rhombohedral AlFeLa2O6 (R-3), neutral iron-on-aluminum antisite defect, 40-atom cell by PBEsol+DMFT (remark: not the ground state) -> largest lasting moment of a d shell in the paramagnet 4.676 μB, largest instantaneous moment of a d shell 4.705 μB
HfTi3Cu2 (P4mm) by GGA-PBEsol -> volume 15.6 Å³/atom